DFT results

Calculations on Pd5 Sn1 Y6 (Cmmm, orthorhombic) with r2SCAN yield a mean Y Bader volume of 15.9 Å³, a mean Pd Bader volume of 28.2 Å³ and a mean Sn Bader volume of 31.7 Å³.
Calculations on La2YRhAl3Si2 (Amm2) with r2SCAN yield a mean La Bader volume of 22.1 Å³, a mean Y Bader volume of 15.8 Å³, a mean Rh Bader volume of 30.8 Å³, a mean Al Bader volume of 13.9 Å³ and a mean Si Bader volume of 29.4 Å³.
Calculations on Ag6 Sn6 Y1 (Immm, orthorhombic) with r2SCAN yield a mean Y Bader volume of 18.4 Å³, a mean Ag Bader volume of 19.3 Å³ and a mean Sn Bader volume of 25.4 Å³.
Calculations on beta-NaFeO2-type CdGeN2 with r2SCAN yield a mean Cd Bader volume of 16.1 Å³, a mean Ge Bader volume of 8.8 Å³ and a mean N Bader volume of 13.8 Å³.
With r2SCAN, we obtain for In1 La2 Zn2 (P4/mbm, tetragonal) a mean La Bader volume of 25.7 Å³, a mean Zn Bader volume of 22.3 Å³ and a mean In Bader volume of 32.2 Å³.
With r²SCAN+rVV10, we obtain for Co2 Se3 Ti1 (P2_1/m, monoclinic) a mean Co Bader volume of 12.2 Å³, a mean Ti Bader volume of 9.8 Å³ and a mean Se Bader volume of 27.6 Å³.
With r2SCAN, we obtain for Ru1 Zn5 (Immm, orthorhombic) a mean Ru Bader volume of 17.8 Å³ and a mean Zn Bader volume of 12.7 Å³.
Calculations on Cu1 Mg1 Pt2 (P4/mmm, tetragonal) with r2SCAN yield a mean Mg Bader volume of 4.9 Å³, a mean Pt Bader volume of 20.4 Å³ and a mean Cu Bader volume of 11.7 Å³.
Calculations on Cr4 Fe1 (C2/m, monoclinic) with r2SCAN yield a mean Cr Bader volume of 12.2 Å³ and a mean Fe Bader volume of 13.4 Å³.
Calculations on vacancy-ordered double perovskite Cs2HfI6 with r²SCAN+rVV10 yield a mean Cs Bader volume of 40.0 Å³, a mean Hf Bader volume of 13.9 Å³ and a mean I Bader volume of 49.0 Å³.
Calculations on Bi1 Br6 Cs1 Sr1 (P312, trigonal) with r²SCAN+rVV10 yield a mean Cs Bader volume of 40.7 Å³, a mean Sr Bader volume of 19.7 Å³, a mean Bi Bader volume of 22.1 Å³ and a mean Br Bader volume of 44.9 Å³.
Calculations on La1 O6 Pu2 (Cm, monoclinic) with r²SCAN+U yield a mean La Bader volume of 17.1 Å³, a mean Pu Bader volume of 15.1 Å³ and a mean O Bader volume of 12.6 Å³.